Computed values

r2SCAN on HSE06 geometries gives the Fe-Mg pair (FeGa–MgGa) in α-GaN (charge 0, spin 2, about Cs symmetry, nucleus: Ga with 4 N at 1.93 to 1.96 Å, 3.2 Å from the atom with the most spin, mean of 2 alike) (remark: the isotropic part lacks core polarization; in a test radical the isotropic part was over 25% off the all-electron value) an A_iso(⁶⁹Ga) of 18.8 MHz and a ⁶⁹Ga anisotropic hyperfine parameter b (A∥ = a + 2b) of 2.39 MHz.